compound & case & theory & remark & two-body interaction energy at 0.3 Å separation [eV] & two-body interaction energy at 0.35 Å separation [eV] & two-body interaction energy at 0.4 Å separation [eV] & two-body interaction energy at 0.45 Å separation [eV] & two-body interaction energy at 0.5 Å separation [eV] & two-body interaction energy at 0.6 Å separation [eV] \\
\hline
isolated neutral Be–Ti diatomic system & lowest-lying state found, measured from the free-atom dissociation limit & scalar-relativistic LDA & not checked against measurements & 871.8 & 598.7 & 425.9 & 313.2 & 236.9 & 142.6 \\